Task: estimate the SevenNet-0 (machine-learned potential) result for NbMnCoAl (F-43m) (remark: without LO-TO splitting).
Answer: highest optical phonon frequency at Γ 281 cm⁻¹

Q: What does PBE+D3 give for Al1 As1 In1 P1 (R3m, #160) (shear strain of +6.75% between the [11̄00] and [0001] directions) (remark: without LO-TO splitting)?
A: The highest optical phonon frequency at Γ is 379 cm⁻¹.

Q: What does PBE+D3(BJ) give for Mo1 S1 Te1 (R3m, #160) (under biaxial strain of +1.5% in the (0001) plane) (remark: without LO-TO splitting)?
A: The highest optical phonon frequency at Γ is 404 cm⁻¹.

Q: What does GGA-PBE give for Cd1 F3 Rb1 (Pm3̄m, #221) (in the CsCdF₃ lattice) (remark: without LO-TO splitting)?
A: The highest optical phonon frequency at Γ is 345 cm⁻¹.